reaction Ru(EtCp)(dmpd)* + O* → Ru(dmpd)* + cyclo[C(CH2CH3)(O)CHCHCHCH]* on Ru(0001), dmpd: 2,4-dimethylpentadienyl by harmonic transition-state theory on optB88-vdW//rev-vdW-DF2 (remark: the same calculation in rev-vdW-DF2 missed its lab check on barriers; an adsorbed state has a lower form, perhaps behind a barrier; a lower path, on which other bonds change too, may exist; a lower minimum lies just before the saddle; only an estimate, as no saddle converged) → 200 °C forward rate constant per site at unit coverages, log10(k/s⁻¹) -9.5, 300 °C forward rate constant per site at unit coverages, log10(k/s⁻¹) -5.4, 400 °C forward rate constant per site at unit coverages, log10(k/s⁻¹) -2.4
dissociation of adsorbed MoOBr3 into adsorbed MoOBr2 and Br on Mo(111) by harmonic transition-state theory on rev-vdW-DF2 (remark: this method missed its lab check on barriers) → log10 of the forward rate coefficient in s⁻¹ at 200 °C 12.1, log10 of the forward rate coefficient in s⁻¹ at 300 °C 12.1, log10 of the forward rate coefficient in s⁻¹ at 400 °C 12.1, base-10 logarithm of the per-site reverse rate constant in s⁻¹ at 300 °C and unit coverages -3.5